r²SCAN predicts that an O vacancy with Mg in place of Hf beside it near the interface of monoclinic HfO2(001) on amorphous SiO2 (0.2 Å from interface 1 in m-HfO₂) (remark: one site in one model; a metastable level in HSE06; a nearby site is lower; a lower state of another sort isn't counted; the same calculation in HSE06 missed its lab check) has a defect level (+1/0) measured from the valence band edge of monoclinic HfO₂ of 0.15 eV and a defect level (0/-1) measured from the valence band edge of monoclinic HfO₂ of 3.29 eV.